DFT results

According to DFT (r2SCAN), ThPtGa [P-62m, hexagonal] has a total magnetic moment per atom of 0.00 Bohr magnetons per atom. Experimentally, Gd3Ni7B2 (P63/mmc) has a saturation moment per atom of 1.74 μB (4.2 K, at 7 T). According to DFT (r2SCAN), Gd3Ni7B2 [P6_3/mmc, hexagonal] (remark: the magnetic order is undecided) has a total magnetic moment per atom of 0.60 Bohr magnetons per atom. At the hybrid DFT (HSE06) level, MgTiN2 [P2/c] shows a total magnetic moment per atom of 0.00 Bohr magnetons per atom. According to r2SCAN+rVV10, Ca4Bi2O9 [P-3c1, trigonal] has a total magnetic moment per atom of 0.00 Bohr magnetons per atom. According to DFT (r2SCAN), Ti3MoGa2 [Cmmm] has a total magnetic moment per atom of 0.00 Bohr magnetons per atom. At the optB86b-vdW level, Ge3TeSe2 [P-3m1, trigonal] shows a total magnetic moment per atom of 0.00 Bohr magnetons per atom. According to r2SCAN+rVV10, Rb2SnO2 [P-1, triclinic] has a total magnetic moment per atom of 0.00 Bohr magnetons per atom. According to hybrid DFT (HSE06), Na2Zn11Mo12O48 [P1] has a total magnetic moment per atom of 0.00 Bohr magnetons per atom.